Simulation summary

## Ag2PdSn (space group Pm), -3% uniaxial strain along [001]
DFT (PBEsol) results
lattice constant a: 5.201 angstrom
cell length b: 4.680 angstrom
lattice constant c: 5.607 angstrom
density: 10.73 g/cm^3
average distance from each atom to its closest neighbor: 2.780 angstrom
d_min(Sn–first shell): 2.748 angstrom